Calculated properties

formula	case	theory	remark	energy required to break the bond at T = 0 K [eV]
reaction AuCl(PF3)(g) → Au(PF3)(g) + Cl(g)	-	r2SCAN-D4//ωB97X-D3(BJ)	not checked against measurements	4.55
reaction SiHBr2I(g) → SiHBr2(g) + I(g)	-	ωB97M-V//ωB97X-D3(BJ)	not checked against measurements	3.04
gas-phase dissociation SMe → CH3 + S	parent molecule: methanethiyl radical	CCSD(T)//ωB97X-D3(BJ)	not checked against measurements	3.02
reaction TaF3Cl2(g) → TaF2Cl2(g) + F(g)	-	PBE0-D3(BJ)//ωB97X-D3(BJ)	not checked against measurements	5.59
gas-phase dissociation EtCOOH → C2H5 + HOCO	parent molecule: propionic acid	PBE0-D3(BJ)//ωB97X-D3(BJ)	not checked against measurements	3.90
reaction FeOBr(g) → FeO(g) + Br(g)	-	B2GP-PLYP-D3(BJ)//ωB97X-D3(BJ)	not checked against measurements; the double hybrid and the other functionals disagree	4.11
reaction GeCl(OH)2(g) → Ge(OH)2(g) + Cl(g)	-	B2GP-PLYP-D3(BJ)//ωB97X-D3(BJ)	not checked against measurements	1.81
the gas-phase dissociation B(NH2) → B + NH2	-	B2GP-PLYP-D3(BJ)//ωB97X-D3(BJ)	not checked against measurements	5.51